According to r²SCAN+rVV10, initially bare rutile TiO2(110), after replacing 3.5 O per nm² by 2 Br each (1.15 nm² cell) (remark: from a provisional projection; sensitive to the slab's thickness) has a mean ICOHP of the intact Ti–O back bonds before modification, for surface Ti bonded to 1 Br of the added atoms of -4.24 eV and a mean ICOHP per intact Ti–O back bond in the modified surface, surface Ti carrying 1 added Br of -4.06 eV. At the r²SCAN+rVV10 level, amorphous SiO2 with free OH (rearranged, 4.1 HF adsorbed per nm²) (1.45 nm² cell) (remark: a rebuilt layer, which a real surface needn't reach; from a provisional projection; one patch of a glass that a learned potential made) shows a mean ICOHP of the intact Si–O back bonds before modification, for surface Si bonded to 1 F of the added atoms of -8.65 eV and a mean ICOHP per intact Si–O back bond in the modified surface, surface Si carrying 1 added F of -9.11 eV. According to r²SCAN+rVV10, initially clean monoclinic HfO2(-111) with 0.8 HBr per nm² adsorbed (1.31 nm² cell) (remark: from a provisional projection) has a mean ICOHP of the intact Hf–O back bonds before modification, for surface Hf bonded to 1 Br of the added atoms of -4.89 eV and a mean ICOHP per intact Hf–O back bond in the modified surface, surface Hf carrying 1 added Br of -4.31 eV.